1T-niobium(IV) telluride (space group P-3m1) by r2SCAN, from the Fermi surface => mean plasma energy ħω_p from r²SCAN 3.89 eV
CdI2-type rhodium ditelluride by r2SCAN, from the Fermi surface => mean plasma energy ħω_p from r²SCAN 5.39 eV